When the initial uptake of RuO4 after the inhibitor 1,3-dimethylimidazol-2-ylidene (100 Pa; a full layer wherever it stays) on bare Ru(0001) surface versus a methylated amorphous SiO2 surface used to model SiOCH, with 2.8 Si-CH3 and 1.4 OH per nm² (precursor pressure of 10 Pa) is calculated with transition-state theory on optB88-vdW//r²SCAN+rVV10 (no better than guessing on published processes) (remark: r2SCAN+rVV10 missed its lab check on sticking probabilities; first steps on ideal surfaces, not a film's selectivity; one patch of a glass that a learned potential made; the limits are for a further step that takes 1 s or no time; the slab may have a lower form; this approach missed its lab check on selectivity; uptake on Ru(0001) may be too high; uptake on SiOCH may be too low), the lower limit of log10 of the uptake rate on Ru(0001) over that on SiOCH (150 °C) is 6.7 and the upper limit of log10 of the uptake rate on Ru(0001) over that on SiOCH (150 °C) is 9.1.